DFT results

When the reaction Hf(NEtMe)4 → C12H31HfN4* + H* (by C-H scission; Hf(NEtMe)4 = tetrakis(ethylmethylamido)hafnium) at a full inhibitor layer of trimethoxy(propyl)silane (bound by Si(nPr)(OMe)3 → SiC6H15O3* + ½ H2; 1.9 per nm²) on clean Ru(0001) (1.57 nm² supercell) is calculated with r²SCAN+rVV10 (remark: an unconfirmed saddle; the inhibitors move aside, over an unknown barrier), the reacting C-H distance at the transition state is 1.55 Å, the reacting H-Ru distance at the transition state is 1.96 Å and the reacting C-Ru distance at the transition state is 2.33 Å.

When the reaction Mo(cht)(CO)3 → C10H7MoO3* + H* (by C-H scission; Mo(cht)(CO)3 = tricarbonyl(cycloheptatriene)molybdenum) at a full inhibitor layer of acetic acid (bound by AcOH → C2H3O2* + ½ H2; 7.4 per nm²), less one molecule per cell, on clean W(110) (1.48 nm² supercell) is calculated with r²SCAN+rVV10, the reacting C-H distance at the transition state is 1.72 Å, the reacting H-W distance at the transition state is 3.38 Å and the reacting C-W distance at the transition state is 3.76 Å.